Calculated properties

N substituting for O at the 180° domain wall on (010) in ferroelectric orthorhombic (Pca2_1) ZrO2, no sign change of the tetragonal X_2⁻ mode, polar layers in register, net charge -1, defect at fractional position (0.25, 0.75, 0.25) of the nonpolar parent, O site with CN = 3, wall area 54 Å² per defect, wall migration by the shift-inside path (O stays in its cation tetrahedron)
functional: HSE06 on r2SCAN+rVV10 geometries
remark: not checked against measurements; the wall slides freely from some places; uncorrected for its images' field, which can attract the wall
E_a for domain-wall motion past the defect (overall, easy direction): 0.434 eV
overall migration barrier of the domain wall past the defect in the harder direction: 0.444 eV

Si substituting for Hf at the 180° domain wall on (010) in ferroelectric orthorhombic (Pca2_1) HfO2, in-register polar layers, tetragonal pattern unchanged, biaxial strain +1% normal to the polar axis, defect charge 0, non-polar parent-cell position (0, 0, 0), 1 defect/53 Å² of wall, oxygen not leaving its cation tetrahedron as the wall moves
functional: r2SCAN+rVV10
remark: not checked against measurements; the wall slides freely from some places
E_a for domain-wall motion past the defect (overall, easy direction): 1.220 eV
overall migration barrier of the domain wall past the defect in the harder direction: 1.220 eV

Gd in place of Hf at the 180° domain wall on (110) in polar orthorhombic (Pca21) Hf0.5Zr0.5O2, with the tetragonal pattern reversed and the polar layers in register, cations ordered in planes that alternate along c, charge -1, defect at (0, 0, 0) of the non-polar parent's cell, one defect per 74 Å² of wall, wall moving with oxygen crossing the cation plane
functional: PBEsol on r2SCAN+rVV10 geometries
remark: not checked against measurements; depends on the cell's width; uncorrected for its images' field, which can attract the wall
E_a for domain-wall motion past the defect (overall, easy direction): 0.320 eV
overall migration barrier of the domain wall past the defect in the harder direction: 0.366 eV